Simulation summary

- product complex of the gas-phase abstraction Ni(tmeda)Cl2 + OH → Ni(CH3N(CH3)CH2CHN(CH3)CH3)Cl2 + H2O, doublet; tmeda: tetramethylethylenediamine: ωB97X-V (remark: spin-contaminated) internuclear distance R(Ni–O) of the additional bond between the two reactant fragments 2.19 Å, Ni-O Mayer bond order (extra bond between the reactants) 0.31, overall charge on the first reactant's atoms by Hirshfeld (stockholder) partitioning 0.06 e, sum of atomic spin populations over the first reactant 0.96